When Zr substituting for La (site 2 of 3) in La5NS4 (C2/m) (1 in 15) is calculated with PBEsol, the substitutional energy is 0.76 eV.
When Ni2HfGe2 (I4/mmm, #139) is calculated with HSE06 (remark: doubtful: it includes the strain energy of another functional's geometry), the ΔHf is -0.54 eV/atom.
We ran PBEsol on Co5Ga6 (Immm, #71) and found that its min. optical phonon freq. at Γ (imag. as negative) is 103.0 cm^-1.
Measurements on Ga0.8Al0.2As (alloy, F-43m) find a band gap of 1.7 eV (film, host layers of quantum well solar cell). When ordered Ga0.8Al0.2As (I-4, #82) is calculated with r2SCAN, the calculated minimum direct band gap is 1.200 eV.
Measurements on bulk Al (Fm-3m) find a band gap of 0 eV (a metal, no gap). When the (10-11) surface of hcp Al (P63/mmc) (15.3 Å film) is calculated with HSE06, the calculated electronic band gap is 0.00 eV.
We ran r²SCAN+rVV10+SOC on a Cu atom occupying an Au lattice site in Au12Ge (Im-3, #204) (1 in 24) and found that its average DOS within approximately ±0.4 eV of the Fermi level is 0.350 states/eV per atom.
We ran PBEsol on the (10-10) surface of YbNiAl (P-62m) (22.8 Å film) and found that its γ_surf is 1.44 J m-2.
When Hf substituting for K in KNbO3 (Amm2) (25% Hf) is calculated with SCAN0 (remark: doubtful: a hybrid seldom loses a moment, so this one has probably kept a false state from its start), the calculated maximum gap around the Fermi energy is 3.940 eV, the calculated HOMO-LUMO gap is 0.000 eV, the total magnetization of the cell is 0.000 μB and the largest on-site spin moment is 0.046 μB.
When a neutral O vacancy in Sc3IrO (Cmcm) (30-atom cell, from the pure elements) is calculated with PBEsol, the E_f is 6.28 eV.
We ran r2SCAN on BaCaAg2Zn2(11-20) (P-3m1, #164) (7.0 Å film) and found that its average DOS within approximately ±0.2 eV of the Fermi level is 0.620 states/eV per atom.
We ran PBEsol on In2AlP3 (Cm, #8) and found that its ΔHf is -0.33 eV/atom.
When the (001) surface of CsBF4 (Pnma) (11.5 Å film) is calculated with HISS, the ionization potential is 11.00 eV.